Simulation summary

## K₂BeSe₂ (Ibam)
r²SCAN+rVV10 shifted to the HSE06 gap results
index of refraction for a-polarized light (589 nm): 2.06
refractive index along the b axis at 589 nm: 2.07
refractive index at 589 nm for light polarized along c: 2.13

## YTiO3Br (C2/m)
r²SCAN shifted to the HSE06 gap results
refractive index at 589 nm at 40° to the c axis: 2.09
refractive index along the b axis at 589 nm: 2.10
n(589 nm) at 24° from the a axis: 2.17

## Ca₂Zr₇O₁₆ (R3̄)
r²SCAN shifted to the HSE06 gap results
real part of the refractive index at 589 nm with the electric field perpendicular to c: 2.06
refractive index at 589 nm for light polarized along c: 2.11

## KPrTe2 (R-3m)
r²SCAN+rVV10 shifted to the HSE06 gap results
real part of the refractive index at 589 nm with the electric field perpendicular to c: 2.94
refractive index at 589 nm for light polarized along c: 2.61